First-principles data

formula & symmetry & method & remark & formation energy [eV/atom] \\
\hline
Ga5AlAsSb5 & Cm & LAK & doubtful: it includes the strain energy of another functional's geometry & -0.28 \\